Calculated properties

AlGaSc₂N₄ (space group C2/m), neutral N vacancy (V_{N}) (next to 2 Al, 1 Ga and 3 Sc), pure-element reservoirs, 32-atom supercell
functional: MACE-MPA-0+D3(BJ) (machine-learned potential)
energy of formation: 3.99 eV

Cu₄Ni₄Pd (001) (space group I4/mmm), t_film = 3.5 Å
functional: PBEsol
surface energy σ: 2.15 J m-2